According to r²SCAN on HSE06 geometries, La substituting for Zr next to Ti substituting for Zr in baddeleyite (ZrO$_2$) (charge -2, spin 1/2, about C1 symmetry, nucleus: Zr with 7 O at 2.06 to 2.23 Å, 3.27 Å from the atom with the most spin) (remark: hardly checked against measurements for such a metal; the isotropic part lacks core polarization; in a test radical the isotropic part was over 25% off the all-electron value) has a Zr-91 spin-dipolar hyperfine constant A$_{dip}$ (A∥ = A$_{iso}$ + 2A_dip) of -0.28 MHz.